Simulation summary

wurtzite AlN (P63mc), Zr on Al's site, charge -1, 2 unpaired electrons by HSE06 (remark: from a small supercell, whose images affect the defect strongly) => Zr–N interatomic distance (3 closest N neighbours) 2.11 Å, Zr–N bond-stretching force constant (3 nearest N neighbours) 13.1 eV/Å², d(Zr–N) for the 4th nearest N atom 2.35 Å, k_stretch(Zr–N) for the 4th nearest N 6.0 eV/Å²